Calculated properties

zinc-blende indium monophosphide (No. 216), Au-on-In substitution (Au_In), charge +1, spin 3/2, about Td symmetry, nucleus: In with 4 P at 2.56 Å, 7.24 Å from the atom with the most spin, mean of 12 alike by hybrid DFT (HSE06) (remark: the ground state is unsure) -> local spin population from Voronoi analysis 0.001 electrons, spin-up minus spin-down p occupation in the atom's PAW sphere 0.002 electrons
hexagonal niobium(III) nitride (No. 187), Cr-on-Nb substitution (Cr_Nb), chemical potentials bounded by the elemental phases or spontaneous vacancy formation, competing compounds not considered by optB86b-vdW on r2SCAN geometries (remark: not checked against measurements) -> Cr impurity formation energy in the Nb-rich limit, referenced to bulk Cr 1.87 eV, Cr impurity formation energy in the N-rich limit, referenced to bulk Cr -0.81 eV
aqueous cleavage of the Si-O bond of Si(OH)2-O in the ring Si(OH)2O(SiH2O)2 (a cluster model of strained SiO2) by OH⁻ with N(CH3)4⁺, explicit solvation by 3 extra waters, 1 molar etchant in preassociated form, associative channel by ωB97M-V/C-PCM//B3LYP-D4 (remark: this method missed its lab check) -> free energy of the pre-reaction complex with respect to the isolated reactants at 25 °C -33.5 kJ/mol, Gibbs energy change at 25 °C on going from the separated reactants to transition state 1 (Si-O formation accompanied by 2 H transfers) 24.2 kJ/mol, G_rel of the intermediate (adduct, 25 °C, separated reactants as reference) -17.2 kJ/mol, G_rel(TS2) at 25 °C (Si–O bond rupture, isolated reactants = 0) 1.5 kJ/mol, relative Gibbs energy of the post-reaction complex (25 °C, separated reactants as zero) -41.1 kJ/mol
α-cristobalite SiO2(101) with 4.9 Q3 silanols (single Si-OH) per nm², reaction O-VO(OiPr)2* + O → O-VO(OiPr)(OCMe2)* + OH (hydrogen abstraction by a radical; following O-H* + VO(OiPr)3 → O-VO(OiPr)2* + iPrOH; the grafted V is bonded to one O of the surface), slab model with a 1.63 nm² lateral cell by r2SCAN+rVV10 (remark: not checked against measurements) -> net reaction energy including product desorption, from separated reactants to separated products -1.34 eV
oxidative addition Ru(CH2CHCH2)2(g) + CH4(g) → RuH(CH2CHCH2)2(CH3)(g) by ωB97X-D3(BJ) (remark: a species has a lower, rearranged form) -> carbon–hydrogen distance across the broken bond in the product 2.47 angstrom, C-H Mayer BO (cleaved bond, product) 0.02, r(Ru–C) for the bond formed in the product 2.05 angstrom, Mayer bond order of the new Ru-C bond in the product 1.05, r(Ru–H) for the bond formed in the product 1.59 angstrom, Mayer bond order of the new Ru-H bond in the product 0.72
gaseous Ir(C2H5)Cl3I by r2SCAN-D4//ωB97X-D3(BJ) (remark: strong spin-orbit coupling is left out) -> triplet energy relative to the singlet state 10.0 kJ/mol
β-Si3N4 (0001) facet functionalized with OH at 6.0/nm² and NH at 6.0/nm², C atom (in C8H25HfN4; bonded to 3 H and N; C-N 1.48 Å; one of 2 alike) of reacted Hf(NMe2)4 (turned into C8H25HfN4 (with H from the slab, on O)), adsorbed at an areal density of 0.67/nm² by HSE06 ΔSCF on r2SCAN+rVV10 geometries (remark: not checked against measurements; the surface is metastable, as it has a lower form; other products may be lower) -> core-level shift of C 1s, referenced to C bonded to 3 H and N in isolated Hf(NMe2)4, mean of 8 such atoms 0.53 eV
clean GaN(10-10), reaction Ga(CH3)3(g) → Ga(CH3)2* + CH3* (dissociative adsorption; Ga(CH3)2 goes to the N atom and CH3 to the Ga atom) at two top atoms that face each other across a trough (bare Ga and bare N), 1.32 nm² cell by ωB97M-V//r2SCAN+rVV10 (remark: not checked against measurements) -> pre-reaction adsorption energy, negative when bound -1.75 eV, reaction energy from separated reactants to product -2.06 eV
gaseous TiCl4(thf), name: tetrachloro(tetrahydrofuran)titanium by binary-encounter-Bethe (BEB) theory on Hartree-Fock orbitals with an ωB97M-V threshold (remark: not checked against measurements) -> total cross section for ionization by electron impact at 100 eV 25.1 Å², total cross section for ionization by electron impact at 200 eV 20.1 Å², total cross section for ionization by electron impact at 500 eV 11.8 Å², total cross section for ionization by electron impact at 1000 eV 7.17 Å²
tetragonal ruthenia (No. 136), B_i migration, at the highest-energy transition state for diffusion along [001], B coordinated by 4 O by DFT (r2SCAN) (remark: run without spin, though r2SCAN would give the crystal moments) -> energy ħω of the lower of the two B modes transverse to the diffusion path (frozen lattice) 93 meV, upper local-mode energy ħω_⊥ of boron transverse to the path (frozen host) 123 meV
amorphous indium gallium zinc oxide with an atomic ratio of In:Ga:Zn = 5:1:3, O atom (bonded to 1 In and 2 Ga; 3.24 Å from the defect) at an O vacancy (charge 0; the missing O was bonded to 2 In, 1 Ga and 1 Zn; nearest metals In at 1.7 Å, In at 1.9 Å, Zn at 2.6 Å, Ga at 3.2 Å and Ga at 3.3 Å) by LAK on r2SCAN geometries (remark: such values missed their lab check; a learned potential made the glass) -> NQCC C_Q for ¹⁷O 4.68 MHz
hafnium zirconate (No. 7), defect pair of a Mg-on-Hf substitution and the O vacancy (Mg_Hf–V_O), O site, CN = 2 Hf + 1 Zr, ⟨d⟩ = 2.11 Å, M = 0 μB (q = 0) and 1 μB (q = -1) by hybrid DFT (HSE06) (remark: such energies were too low in their lab check) -> vertical emission energy for recombination of a conduction band electron with the defect in charge state 0 0.11 eV, vertical absorption energy for exciting an electron from the defect at charge -1 to the conduction band 2.34 eV
one O atom on free-standing monolayer h-BN with a four-atom hole (one B and its three neighbours) by RPBE-D3(0) on r2SCAN+rVV10 geometries (remark: barely checked against measurements) -> E_ads at the preferred site (vs. isolated atom, > 0 if bound) 8.70 eV, deepest-site energy with respect to half an O2 molecule -5.81 eV, ΔE_trap at the deepest site (relative to a pristine-sheet adatom, negative if trapped) -7.09 eV
Ni substituted for a single top-layer Si atom at the Mo/Si-terminated (110) face of the tetragonal phase of MoSi2 by BEEF-vdW on rescaled rev-vdW-DF2 geometries (remark: the same calculation in rev-vdW-DF2 missed its lab check on pure metals) -> substitutional defect formation energy E_f (μ_Ni from ferromagnetic bulk Ni, μ_Si from bulk Si) 0.07 eV, seg. energy (ref. like site at depth 4.5 Å, negative favors this site) -1.68 eV
Zr-O bond breaking by HF2⁻(aq) in ZrO2 modeled as a Zr(OH)3-OZr(OH)3 cluster, with 6 extra explicit water molecules and 1 M etchant, route where the new group first attaches to the metal by LC-ωPBE-D3(BJ)/SMD//B3LYP-D4 (remark: this method missed its lab check; the metal has fewer neighbors than in many solids, so may react far more easily than its film; the metal may hold too few waters; ωB97M-V's barriers on metals are below measured ones; forms with a further bridge, which can be much lower, were left out) -> largest free energy barrier at 25 °C measured from the reactants or any preceding minimum 59.6 kJ/mol, base-10 logarithm of the per-bond Eyring rate in s⁻¹ at 25 °C and an etchant concentration of 1 mol L⁻¹ 2.3
perovskite SrZrO3 with 2 Nb for Zr and 1 Sr vacancy in 8 formula units, lowest arrangement found, stress-free, space group P1, pseudocubic axes a ≤ b ≤ c by DFT-PBEsol (remark: the same calculation in r2SCAN+rVV10 missed its lab check; the cell is polar, so this may be a frozen ferroelectric's response) -> wavenumber of the soft transverse optical phonon polarised along a 198 cm-1, soft-mode frequency along the b axis 88 cm-1, soft-mode wavenumber along c 88 cm-1, soft-mode fraction of the ionic dielectric tensor component ε_ion,aa 0.12, soft-mode fraction of the ionic dielectric constant along b 0.12, soft-mode fraction of the ionic dielectric constant along c 0.13